Calculated properties

amorphous HfO2 with 6.7×10¹⁴ OH/cm², reaction O-H* + HfCl4 → O-HfCl3* + HCl at a full inhibitor layer of methanethiol (bound by MeSH + OH* → CH3S* + H2O; 3.3 per nm²), less one molecule per cell,, 1.19 nm² surface unit cell, gas-phase pressure of 10 Pa / transition-state theory on HSE06-D3(BJ)//r2SCAN+rVV10 (remark: not checked against measurements; from a constrained structure, not a true saddle; one patch of a glass that a learned potential made; with estimated vibrations) / log10 of the net rate per site in s⁻¹, ignoring competing reactions (150 °C): 0.0 / log10 of the net rate per site in s⁻¹, ignoring competing reactions (250 °C): 2.4 / log10 of the net rate per site in s⁻¹, ignoring competing reactions (350 °C): 3.8
amorphous SiO2 with 4.1×10¹⁴ OH/cm², reaction O-[C5H10F3Si]* + HfCl4 → O-HfCl3* + [C5H10F3Si]Cl at a full inhibitor layer of (dimethylamino)dimethyl(3,3,3-trifluoropropyl)silane (bound by SiMe2(C2H4CF3)(NMe2) + H* → SiC5H10F3* + C2H7N; 2.1 per nm²), less one molecule per cell,, 1.45 nm² surface unit cell, gas-phase pressure of 10 Pa / transition-state theory on HSE06-D3(BJ)//r2SCAN+rVV10 (remark: not checked against measurements; one patch of a glass that a learned potential made; the slab has a lower form; with estimated vibrations) / log10 of the net rate per site in s⁻¹, ignoring competing reactions (150 °C): -4.2 / log10 of the net rate per site in s⁻¹, ignoring competing reactions (250 °C): -3.5 / log10 of the net rate per site in s⁻¹, ignoring competing reactions (350 °C): -3.1